DFT results

## GaSiSe (R-3m)
r2SCAN+D4 results
magnetic moment per atom: 0.00 μB/atom

## Ba3 Bi1 C4 Cs4 F3 O12 Se1 (P6̄m2, #187)
hybrid DFT (HSE06) results
calculated E_gap: 1.55 eV

## Tl2HgS4 (Pnma)
r2SCAN+rVV10 results
crystal density: 7.04 g/cc
energy relative to competing phases: 133 meV atom⁻¹
E_coh per atom: 2.67 eV/atom
electronic DOS g(E_F): 0.06 per eV per atom

## B1 O4 V1 (P3₁21, #152)
r2SCAN+U results
cell volume per atom: 11.8 Å^3/atom

## La1 N2 O1 Ta1 (Pna2₁, #33)
rev-vdW-DF2 results
crystal density: 9.10 g/cc
energy relative to competing phases: 9 meV atom⁻¹

## TmS (Fm-3m)
r2SCAN+U results
divalent-to-trivalent valence transition energy: -0.18 eV per ion
volume contraction on going from the divalent to the trivalent state: 13.9 %

## Ge1 Mg8 Sb1 (P4mm, #99), (100) slab
r2SCAN+rVV10 results
surface energy σ: 0.83 J m⁻²

## NiPtS2Cl2 (P2/m)
r2SCAN+rVV10 results
maximum local magnetic moment: 1.53 μ_B
saturation magnetic polarisation J_s: 0.00 T
magnetic energy difference ΔE = E_other − E_FM (lowest-energy other order): -15 meV per magnetic atom